{"compound": "Fe4Ir4Mn4AlGa3", "space_group": "P-43m", "method": "MACE-MPA-0 (machine-learned potential)", "bulk modulus [GPa]": 176}
{"compound": "Hg3STe2", "space_group": "I-4m2", "system": "(100) surface, 8.9 Å film", "method": "GGA-PBEsol", "electron affinity [eV]": 4.6}
{"compound": "tetragonal Nb6MoCr", "space_group": "#139", "method": "GGA-PBEsol", "remark": "without LO-TO splitting", "top optical phonon [cm-1]": 260}
{"compound": "V4AgTe8", "space_group": "F-43m", "system": "(001) surface, 10.9 Å film", "method": "HSE", "work function [eV]": 5.2}
{"compound": "LaPd4Ag2", "space_group": "I4/mmm", "system": "neutral Ag-on-Pd antisite, 28-atom cell", "method": "SOGGA", "density of states within about 0.4 eV of the Fermi level [states/eV per atom]": 0.404}
{"compound": "orthorhombic BeSiN2", "space_group": "Pna21", "system": "Na substituting for Si, 1 in 8", "method": "HSE", "lattice constant a [Å]": 5.041, "lattice constant b [Å]": 5.776, "lattice constant c [Å]": 4.710, "mean distance from the doped site to its 4 nearest neighbours [Å]": 2.111, "change in volume per atom [%]": 3.492}
{"compound": "trigonal Ga3Al3P5Sb", "space_group": "#156", "method": "GGA-PBEsol", "theoretical gap between filled and empty levels [eV]": 0.000}
{"compound": "Zr8NO3", "space_group": "C2/m", "system": "neutral Zr vacancy (site 1 of 3), 36-atom cell, from the pure elements", "method": "SevenNet-l3i5 (machine-learned potential)", "defect formation energy [eV]": 1.6}